formula & symmetry & theory & remark & alloy formation enthalpy from the P-4m2 parent compounds Zn4SSeTe2 and Hg4SSeTe2 [meV per atom] \\
\hline
orthorhombic Hg2SSeTe2Zn2 & Pmm2, orthorhombic & DFT-HSE06 & doubtful: it includes the strain energy of another functional's geometry & 13.07 \\